Relaxed structures from a DFT study of P on Si's site next to a vacancy of Hf in HfSiO4 (I41/amd)

They can include metastable forms, forms that only their symmetry keeps from distorting, and reference structures, such as a clean host or a free molecule. Many lattices were held, and may come from another functional. Learned potentials proposed many of the starting structures, and made any amorphous part.

A supercell with the defect (15 Hf, 64 O, 1 P and 15 Si atoms, charge -3), relaxed in r2SCAN:
95
Lattice="-6.5812 -6.5812 -5.9708 -6.5812 6.5812 5.9708 -6.5812 6.5812 -5.9708" pbc="T T T"
O -13.144 0.415 -10.762
Si -13.162 1.645 -9.712
O -14.388 1.645 -8.642
O -11.965 1.645 -8.613
Hf -9.872 1.645 -8.235
O -9.872 -2.762 -7.83
O -16.453 3.727 -7.81
O -9.872 -0.339 -7.716
O -9.872 3.629 -7.716
O -13.155 3.713 -7.137
Si -9.872 -1.628 -6.727
Hf -13.169 1.645 -6.703
Si -16.453 4.94 -6.713
Si -9.872 4.918 -6.728
O -11.104 1.645 -6.274
O -8.64 1.645 -6.274
O -17.695 4.977 -5.685
O -15.212 4.977 -5.685
O -11.082 -1.638 -5.617
O -8.662 -1.638 -5.617
O -11.082 4.928 -5.617
O -8.662 4.928 -5.617
Hf -6.567 -1.65 -5.222
Si -9.872 1.645 -5.228
Hf -13.177 4.939 -5.222
Hf -6.567 4.94 -5.222
O -6.563 -3.707 -4.792
O -13.171 0.433 -4.806
O -6.573 0.434 -4.806
O -13.172 2.856 -4.806
O -6.572 2.856 -4.806
O -13.18 6.997 -4.792
O -9.873 0.425 -4.158
O -9.873 2.865 -4.158
O -9.872 7.048 -4.163
O -16.454 7.002 -4.144
Hf -9.872 -1.619 -3.745
Si -13.172 1.644 -3.7
Si -6.573 1.645 -3.7
Hf -16.453 4.826 -3.664
Hf -9.872 4.909 -3.746
Si -13.163 8.226 -3.741
O -5.388 -1.668 -3.329
O -7.806 -1.645 -3.301
O -11.938 4.934 -3.301
O -7.806 4.934 -3.301
O -14.356 4.958 -3.33
O -5.388 4.958 -3.329
O -11.879 1.645 -2.7
O -7.866 1.645 -2.701
O -11.937 8.226 -2.671
O -14.287 1.643 -2.571
O -5.457 1.644 -2.571
O -14.361 8.226 -2.643
Si -6.58 -1.648 -2.237
Hf -9.872 1.645 -2.215
Si -13.165 4.937 -2.237
Si -6.58 4.937 -2.237
Hf -9.872 8.226 -2.194
O -3.29 -0.53 -1.861
O -9.872 -0.439 -1.842
O -9.872 3.728 -1.842
O -9.872 6.144 -1.839
O -6.582 -0.447 -1.15
O -13.164 3.737 -1.151
O -6.582 3.737 -1.15
O -13.17 6.158 -1.167
O -6.574 6.158 -1.167
O -13.171 10.294 -1.167
Hf -13.237 1.645 -0.801
Hf -6.508 1.645 -0.801
Si -9.872 4.931 -0.743
Hf -13.156 8.226 -0.732
O -11.085 8.226 -0.365
O -8.66 8.226 -0.365
O -11.094 1.644 -0.336
O -8.65 1.645 -0.336
O -4.546 1.645 -0.055
O -2.036 1.645 -0.055
O -11.114 4.894 0.285
O -8.631 4.894 0.286
Hf -6.596 4.931 0.748
Si -9.872 1.645 0.752
P -3.291 1.645 0.762
Si -9.872 8.226 0.77
O -6.599 2.874 1.179
O -9.873 6.886 1.598
O -9.873 9.565 1.599
O -3.291 2.823 1.807
O -9.872 2.869 1.827
Hf -9.872 5.045 2.307
O -7.775 4.913 2.641
O -5.356 4.937 2.67
Si -6.583 4.933 3.734
O -6.581 6.134 4.821

A supercell with the defect (15 Hf, 64 O, 1 P and 15 Si atoms, charge -3), relaxed in HSE06:
95
Lattice="-6.5812 -6.5812 -5.9708 -6.5812 6.5812 5.9708 -6.5812 6.5812 -5.9708" pbc="T T T"
O -13.146 0.416 -10.763
Si -13.164 1.644 -9.712
O -14.386 1.644 -8.639
O -11.968 1.644 -8.612
Hf -9.872 1.645 -8.239
O -9.871 -2.747 -7.833
O -16.453 3.729 -7.812
O -9.872 -0.334 -7.715
O -9.873 3.624 -7.715
O -13.155 3.716 -7.136
Si -9.872 -1.619 -6.725
Hf -13.167 1.645 -6.704
Si -16.453 4.938 -6.714
Si -9.872 4.908 -6.725
O -11.102 1.645 -6.275
O -8.642 1.645 -6.275
O -17.694 4.974 -5.686
O -15.213 4.974 -5.686
O -11.08 -1.637 -5.615
O -8.664 -1.636 -5.614
O -11.08 4.925 -5.614
O -8.665 4.925 -5.614
Hf -6.566 -1.651 -5.223
Si -9.872 1.645 -5.228
Hf -13.178 4.94 -5.223
Hf -6.566 4.94 -5.223
O -6.564 -3.709 -4.792
O -13.169 0.436 -4.809
O -6.574 0.436 -4.809
O -13.169 2.854 -4.809
O -6.575 2.853 -4.809
O -13.18 6.998 -4.792
O -9.872 0.427 -4.157
O -9.872 2.863 -4.157
O -9.872 7.049 -4.16
O -16.453 7.005 -4.143
Hf -9.872 -1.615 -3.745
Si -13.162 1.645 -3.702
Si -6.581 1.644 -3.702
Hf -16.453 4.819 -3.663
Hf -9.872 4.905 -3.745
Si -13.162 8.226 -3.741
O -5.391 -1.666 -3.332
O -7.804 -1.643 -3.303
O -11.94 4.933 -3.303
O -7.804 4.933 -3.303
O -14.354 4.956 -3.332
O -5.39 4.955 -3.332
O -11.874 1.645 -2.701
O -7.87 1.644 -2.7
O -11.94 8.226 -2.668
O -14.272 1.645 -2.569
O -5.472 1.645 -2.569
O -14.358 8.226 -2.642
Si -6.58 -1.647 -2.237
Hf -9.872 1.645 -2.212
Si -13.164 4.937 -2.237
Si -6.58 4.937 -2.237
Hf -9.872 8.226 -2.192
O -3.291 -0.544 -1.861
O -9.872 -0.442 -1.844
O -9.872 3.731 -1.844
O -9.872 6.142 -1.841
O -13.171 6.155 -1.166
O -6.573 6.155 -1.166
O -13.171 10.297 -1.166
O -6.582 -0.45 -1.149
O -13.163 3.74 -1.148
O -6.582 3.739 -1.149
Hf -13.238 1.645 -0.803
Hf -6.506 1.645 -0.803
Si -9.872 4.932 -0.743
Hf -13.158 8.226 -0.733
O -11.082 8.227 -0.369
O -8.662 8.227 -0.369
O -11.092 1.645 -0.337
O -8.653 1.645 -0.337
O -4.545 1.645 -0.05
O -2.037 1.645 -0.05
O -11.113 4.896 0.285
O -8.631 4.896 0.285
Hf -6.597 4.93 0.748
Si -9.872 1.645 0.752
P -3.291 1.645 0.767
Si -9.872 8.226 0.766
O -6.599 2.872 1.178
O -9.872 6.887 1.594
O -9.872 9.565 1.595
O -3.291 2.821 1.811
O -9.872 2.866 1.828
Hf -9.872 5.052 2.308
O -7.772 4.916 2.639
O -5.359 4.938 2.668
Si -6.583 4.934 3.734
O -6.582 6.132 4.822

A supercell with the defect (15 Hf, 64 O, 1 P and 15 Si atoms, charge -3), relaxed in PBEsol:
95
Lattice="-6.5812 -6.5812 -5.9708 -6.5812 6.5812 5.9708 -6.5812 6.5812 -5.9708" pbc="T T T"
O -13.142 0.413 -10.773
Si -13.162 1.645 -9.712
O -14.39 1.645 -8.632
O -11.962 1.644 -8.604
Hf -9.872 1.645 -8.233
O -9.871 -2.775 -7.845
O -16.453 3.725 -7.819
O -9.872 -0.342 -7.729
O -9.873 3.631 -7.729
O -13.156 3.711 -7.127
Si -9.872 -1.636 -6.733
Hf -13.171 1.645 -6.702
Si -16.453 4.94 -6.713
Si -9.872 4.926 -6.733
O -11.106 1.645 -6.285
O -8.639 1.645 -6.285
O -17.697 4.982 -5.675
O -15.209 4.982 -5.675
O -11.084 -1.641 -5.612
O -8.66 -1.641 -5.611
O -11.084 4.931 -5.612
O -8.661 4.93 -5.611
Hf -6.569 -1.649 -5.222
Si -9.872 1.645 -5.229
Hf -13.175 4.938 -5.222
Hf -6.569 4.938 -5.222
O -6.561 -3.705 -4.802
O -13.176 0.432 -4.812
O -6.568 0.432 -4.812
O -13.176 2.858 -4.812
O -6.568 2.858 -4.812
O -13.184 6.995 -4.802
O -9.872 7.044 -4.151
O -9.872 0.423 -4.148
O -9.872 2.866 -4.148
O -16.454 7 -4.135
Hf -9.872 -1.621 -3.747
Si -13.181 1.645 -3.695
Si -6.563 1.645 -3.694
Hf -16.453 4.836 -3.669
Hf -9.872 4.911 -3.746
Si -13.164 8.226 -3.741
O -5.386 -1.671 -3.339
O -7.809 -1.644 -3.311
O -11.936 4.934 -3.311
O -7.809 4.934 -3.311
O -14.359 4.961 -3.339
O -5.386 4.961 -3.339
O -11.882 1.645 -2.689
O -7.863 1.644 -2.688
O -11.936 8.226 -2.661
O -14.301 1.644 -2.557
O -5.443 1.644 -2.556
O -14.363 8.226 -2.633
Si -6.58 -1.648 -2.237
Hf -9.872 1.645 -2.217
Si -13.165 4.938 -2.237
Si -6.58 4.938 -2.237
Hf -9.872 8.226 -2.196
O -3.291 -0.516 -1.874
O -9.872 -0.437 -1.851
O -9.872 3.726 -1.851
O -9.873 6.146 -1.848
O -13.17 6.16 -1.156
O -6.574 6.16 -1.156
O -13.17 10.292 -1.157
O -6.584 -0.445 -1.141
O -13.161 3.735 -1.141
O -6.584 3.735 -1.141
Hf -13.229 1.645 -0.797
Hf -6.515 1.645 -0.797
Si -9.872 4.931 -0.742
Hf -13.154 8.226 -0.731
O -11.086 8.227 -0.373
O -8.658 8.227 -0.373
O -11.097 1.645 -0.345
O -8.648 1.645 -0.345
O -4.554 1.645 -0.058
O -2.028 1.645 -0.058
O -11.116 4.889 0.296
O -8.628 4.889 0.296
Hf -6.594 4.933 0.748
Si -9.872 1.645 0.752
P -3.291 1.645 0.763
Si -9.872 8.226 0.769
O -6.603 2.876 1.169
O -9.872 6.878 1.599
O -9.873 9.574 1.6
O -3.291 2.826 1.82
O -9.872 2.871 1.836
Hf -9.872 5.035 2.302
O -7.777 4.91 2.632
O -5.355 4.938 2.659
Si -6.584 4.934 3.734
O -6.58 6.136 4.83

A supercell with the defect (15 Hf, 64 O, 1 P and 15 Si atoms, charge -3), relaxed in RPBE:
95
Lattice="-6.5812 -6.5812 -5.9708 -6.5812 6.5812 5.9708 -6.5812 6.5812 -5.9708" pbc="T T T"
O -13.147 0.411 -10.765
Si -13.163 1.645 -9.713
O -14.394 1.645 -8.64
O -11.959 1.644 -8.615
Hf -9.872 1.645 -8.235
O -9.871 -2.809 -7.829
O -16.453 3.722 -7.809
O -9.872 -0.354 -7.724
O -9.873 3.643 -7.725
O -13.157 3.707 -7.136
Si -9.872 -1.653 -6.736
Hf -13.172 1.645 -6.699
Si -16.453 4.94 -6.711
Si -9.872 4.942 -6.736
O -11.108 1.645 -6.277
O -8.636 1.645 -6.277
O -17.699 4.978 -5.682
O -15.207 4.978 -5.682
O -11.088 -1.646 -5.623
O -8.657 -1.646 -5.622
O -11.088 4.936 -5.623
O -8.657 4.934 -5.622
Hf -6.569 -1.649 -5.222
Si -9.872 1.645 -5.229
Hf -13.175 4.938 -5.222
Hf -6.569 4.938 -5.222
O -6.565 -3.703 -4.794
O -13.179 0.428 -4.801
O -6.565 0.428 -4.8
O -13.18 2.862 -4.8
O -6.565 2.861 -4.8
O -13.179 6.992 -4.794
O -9.872 0.421 -4.157
O -9.872 2.869 -4.156
O -9.872 7.041 -4.166
O -16.454 6.996 -4.143
Hf -9.872 -1.622 -3.749
Si -13.196 1.645 -3.691
Si -6.548 1.644 -3.691
Hf -16.453 4.827 -3.657
Hf -9.872 4.912 -3.749
Si -13.163 8.226 -3.742
O -5.382 -1.674 -3.327
O -7.813 -1.646 -3.302
O -11.931 4.936 -3.302
O -7.813 4.936 -3.302
O -14.362 4.964 -3.327
O -5.382 4.964 -3.327
O -11.892 1.645 -2.695
O -7.852 1.644 -2.695
O -11.932 8.226 -2.67
O -14.334 1.644 -2.572
O -5.411 1.644 -2.571
O -14.367 8.226 -2.644
Si -6.581 -1.65 -2.237
Hf -9.872 1.645 -2.215
Si -13.163 4.939 -2.237
Si -6.581 4.939 -2.237
Hf -9.872 8.226 -2.193
O -3.29 -0.483 -1.858
O -9.872 -0.433 -1.841
O -9.872 3.723 -1.841
O -9.872 6.149 -1.838
O -6.584 -0.442 -1.153
O -13.161 3.731 -1.154
O -6.583 3.731 -1.154
O -13.169 6.164 -1.165
O -6.575 6.164 -1.165
O -13.169 10.288 -1.165
Hf -13.238 1.645 -0.807
Hf -6.506 1.645 -0.807
Si -9.872 4.931 -0.74
Hf -13.153 8.226 -0.729
O -11.088 8.227 -0.358
O -8.656 8.227 -0.357
O -11.101 1.645 -0.336
O -8.643 1.645 -0.336
O -4.548 1.645 -0.078
O -2.034 1.645 -0.078
O -11.118 4.892 0.289
O -8.626 4.893 0.289
Hf -6.594 4.932 0.749
Si -9.872 1.645 0.752
P -3.291 1.645 0.751
Si -9.872 8.226 0.78
O -6.598 2.878 1.176
O -9.872 6.887 1.615
O -9.872 9.565 1.616
O -3.291 2.829 1.805
O -9.872 2.875 1.828
Hf -9.872 5.044 2.313
O -7.781 4.907 2.643
O -5.35 4.936 2.669
Si -6.582 4.932 3.734
O -6.58 6.139 4.818
